Computed values

When SrPbPBr in Pmm2 is calculated with GW (G0W0 from PBE), the calculated min. direct gap is 2.000 eV and the median of the optical transition energies is 4.830 eV. We ran r2SCAN on V₂SnO₆ in P-31m (alternating spin-up and spin-down (0001) planes) and found that its DOS within ~0.4 eV of E_F is 0.426 states/eV per atom, its max. atomic spin moment m_s is 0.860 μ_B and its energy relative to the ferromagnetically initialized configuration is 11.18 meV per V atom. We ran PBEsol on MnIr₂Ga₄ in R-3m and found that its ρ is 11.47 g cm⁻³, its mean nearest-neighbour distance is 2.522 angstrom, its lattice parameter along the a axis is 4.221 angstrom, its unit-cell edge length c is 20.21 angstrom and its mean distance between the Ga site and its first-shell neighbors is 2.723 angstrom. We ran PBEsol on Y₄FeRuCo₂ in Pm (biaxially strained by +0.75% in the (010) plane) and found that its total magnetic moment per atom is 0.25 μB/atom. We ran r2SCAN on Ba₃CaSn₂O₉ in P-3m1 (biaxially strained by -1% in the (10-10) plane) and found that its unit-cell edge length c is 7.347 angstrom, its ρ is 6.104 g cm⁻³, its mean nearest-neighbour distance is 2.236 angstrom, its shortest Ba–neighbor distance in the first coordination shell is 2.948 angstrom, its longest Ba bond length in the first coordination shell is 3.065 angstrom and its relative change in the (10-10) interplanar spacing is 0.976 %. We ran r2SCAN on Ag6SbPTe6 in R3m and found that its ρ is 6.455 g cm⁻³, its mean nearest-neighbour distance is 2.725 angstrom, its lattice parameter along the a axis is 12.27 angstrom, its unit-cell edge length c is 9.265 angstrom and its average Te-site bond length (4 nearest neighbors) is 2.811 angstrom. We ran MVS on CrNi₆Sb in P4/mmm and found that its total magnetic moment per atom is 0.36 μB/atom. When Mg₅Ru₄In in P4/mmm is calculated with r2SCAN+SOC, the ΔH_f is 0.15 eV/atom. We ran r2SCAN on W₅Ge in Cmmm and found that its DOS within ~0.2 eV of E_F is 0.677 states/eV per atom. When Pb2Mg2SSe3 in P3m1 is calculated with r2SCAN, the directional harmonic mean hole mass ⟨1/m_h*⟩⁻¹ is 0.610 mₑ. When ZnGaAlSe₄ in I-4 is calculated with HSE06@PBE, the calculated energy gap is 2.87 eV. We ran PBEsol on Ba₂MgS₂Br₂ in I4/mmm (biaxially strained by +2.4% in the (001) plane) and found that its strain energy is 8.452 meV per atom and its average in-plane normal stress (+ tensile, − compressive) is 1.891 GPa. We ran PBEsol on Ba₂HfOS₃ in Immm and found that its ΔH_f is -2.37 eV/atom. When CsH in Fm-3m (lattice fixed to that of RbH) is calculated with PBEsol, the polycrystalline shear modulus in the Voigt-Reuss-Hill approximation is 9.24 GPa, the E_VRH is 23.57 GPa, the single-crystal elastic constant C11 is 48.13 GPa, the single-crystal elastic constant C12 is 2.12 GPa and the single-crystal elastic constant C44 is 4.47 GPa. When LaFeSe₃ in Pnma (alternating spin-up and spin-down (110) planes) is calculated with HSE06, the total magnetic moment per atom is 0.00 μB/atom. When Fe2PtCu8 in C2/m is calculated with PET-OMat-S (machine-learned potential), the bulk modulus is 152 GPa. We ran LDA on Ge₆Si₃C in R3m and found that its DOS within ~0.2 eV of E_F is 0.058 states/eV per atom. We ran PBEsol on Cs₂ScI₅ in P4/mmm (ε_[001] = +0.75%, uniaxial) and found that its strain energy is 0.247 meV per atom and its uniaxial normal stress (compression negative) is 0.237 GPa. We ran HSE06 on Ag2Al2STe3 in P1 and found that its calculated energy gap is 2.14 eV. When Mg₂NiCu in Fm-3m is calculated with PBEsol, the ΔH_f is -0.07 eV/atom. We ran MACE-MPA-0 (machine-learned potential) on ordered NaAl₀.₅Ga₀.₅S₀.₅Se₁.₅ in P1 and found that its polycrystalline shear modulus in the Voigt-Reuss-Hill approximation is 9.74 GPa, its E_VRH is 26.37 GPa, its Voigt-Reuss-Hill Poisson ratio ν_VRH is 0.353, its v_L (polycrystal) is 3.610 km/s, its transverse sound velocity v_t of the polycrystalline aggregate is 1.718 km/s and its Debye temperature (elastic) is 194.5 K. When Ge3Bi6SbAs2 in C2/m is calculated with r2SCAN, the average Ge-site bond length (6 nearest neighbors) is 2.981 angstrom. We ran r2SCAN on CaRh₅ in P6/mmm and found that its average volume per atom is 16.8 Å^3/atom. When HfSn2S2Se4 in P3m1 is calculated with LDA (remark: doubtful: it includes the strain energy of another functional's geometry), the ΔH_f is -0.74 eV/atom.